Computed values

According to DFT-r2SCAN, La2ScSn2 in P4/mbm has an average Bader charge of La of 1.26 e, an average Bader charge of Sc of 0.88 e and an average Bader charge of Sn of -1.70 e.
At the DFT-r2SCAN level, Co2MoGa in P4/mmm shows an E_f of -0.06 eV/atom.
According to r²SCAN+U, NaBa3MoO6 in C2/c has a magnitude of the Mo quadrupole coupling constant of 3.19 MHz and a max. NQR freq. (Mo) of 0.952 MHz.
According to r²SCAN+rVV10 shifted to the HSE06 gap, C15H14BrNO in P-1 has a refractive index extrapolated to infinite wavelength of 1.78, an electronic contribution to the dielectric constant of 3.18, a refractive index n (λ = 589 nm) of 1.83, a long-wavelength Δn of 0.169, a birefringence value (Δn) at λ = 589 nm of 0.191 and an Abbe number (ν_d) of 25.